Simulation summary

crystal	case	method	nearest-neighbour distance dNN of Bi (neighbour: Mo), charge 0 [Å]	bismuth displacement from the lattice site in the 0 charge state [Å]
β-molybdenum disilicide	bismuth on the silicon site	HSE06	2.68	0.03